Computed values

Compound & Space group & Case & Method & Remark & E$_{surf}$ [J/m²] & experiment \\
\hline
(010) orthorhombic TiTaAl$_4$ surface & Amm2, No. 38 & film 5.8 angstroms in thickness & PET-MAD-S 1.6 (machine-learned potential) & - & 2.0 & - \\
MgGeN2 & R3m & (11-20) surface, 6.4 Å film & PET-OMat-S (machine-learned potential) & - & 1.2 & - \\
(100) orthorhombic LiSiNO surface & Pca2$_1$, No. 29 & film 13.1 angstroms in thickness & GGA-PBE & - & 1.5 & - \\
HfTiN2 & P4/mmm & (110) surface, 6.6 Å film & PET-OMAD-S (machine-learned potential) & - & 1.3 & - \\
MnCo3 & P4/mmm & (110) surface, 3.9 Å film & GGA-PBEsol & - & 2.5 & - \\
(010) monoclinic Na$_6$ZnSn$_2$ surface & C2/m, No. 12 & film 10.9 angstroms in thickness & PET-OMat-S (machine-learned potential) & - & 0.3 & - \\
ScAlN2 & P4/mmm & (110) surface, 19.3 Å film & GGA-PBEsol & - & 1.1 & - \\
(001) orthorhombic SnPb$_2$S$_3$ surface & Immm, No. 71 & film 12.4 angstroms in thickness & r²SCAN & doubtful: it includes the strain energy of another functional's geometry & 0.3 & - \\
Ni & Fm-3m & (111) surface, 9.9 Å film & LDA & - & 2.5 & Ni (Fm-3m): mean surface energy 1.81 J/m² (at the melting point) \\
(100) chalcostibite copper antimony disulphide surface & Pnma, No. 62 & film 12.0 angstroms in thickness & PET-MAD-S 1.6 (machine-learned potential) & - & 0.5 & - \\
hexagonal WSi2 & P6222 & (0001) surface, 6.6 Å film & GGA-PBEsol & - & 2.3 & - \\
hcp Tc & P63/mmc & (0001) surface, 17.6 Å film & GGA-PBE & - & 2.2 & - \\
(110) cubic copper surface & Fm-3m, No. 225 & film 5.0 angstroms in thickness & GGA-PBEsol & doubtful: it includes the strain energy of another functional's geometry & 1.9 & Cu (Fm-3m): mean surface energy 1.72 J/m² (at melting point) \\
Ag3Cd & P63/mmc & (0001) surface, 9.6 Å film & SevenNet-0 (machine-learned potential) & - & 0.6 & - \\
(11-20) hexagonal diyttrium dioxide sulfide surface & - & film 5.6 angstroms in thickness & MACE-MPA-0 (machine-learned potential) & - & 1.2 & - \\
(11-20) trigonal BeCdZnSe$_3$ surface & P3m1, No. 156 & film 4.0 angstroms in thickness & PET-OMAD-S+D3(BJ) (machine-learned potential) & - & 0.5 & - \\
(11-20) trigonal GaAlN$_2$ surface & P3m1, No. 156 & film 6.3 angstroms in thickness & LDA & doubtful: it includes the strain energy of another functional's geometry & 2.4 & - \\
(11-20) trigonal Ga$_3$AlAs$_2$Sb$_2$ surface & P3m1, No. 156 & film 10.5 angstroms in thickness & GGA-PBE & - & 0.4 & - \\
(10-10) cinnabar-type mercury(II) selenide surface & - & film 6.2 angstroms in thickness & r²SCAN+rVV10 & doubtful: it includes the strain energy of another functional's geometry & 0.4 & - \\
(110) zinc-blende cadmium monosulfide surface & - & film 8.2 angstroms in thickness & PET-OMat-S (machine-learned potential) & - & 0.3 & - \\
(010) orthorhombic divanadium pentoxide surface & Pmmn, No. 59 & film 17.5 angstroms in thickness & CHGNet 0.3.0 (machine-learned potential) & - & 0.5 & - \\
AuYS2 & P3m1 & (11-20) surface, 8.8 Å film & GGA-PBE & doubtful: the cells may differ in a second way, such as a distortion that only some of them made, so their differences needn't come from the stated change & 0.2 & - \\
(110) β-elemental tin surface & I4$_1$/amd, No. 141 & film 8.4 angstroms in thickness & PET-OMAD-S (machine-learned potential) & - & 0.6 & Sn (I41/amd): mean surface energy 0.685 J/m² (at the melting point) \\
(010) monoclinic Na$_2$Bi$_2$S$_3$Te surface & Cm, No. 8 & film 10.4 angstroms in thickness & GGA-PBE & - & 0.4 & - \\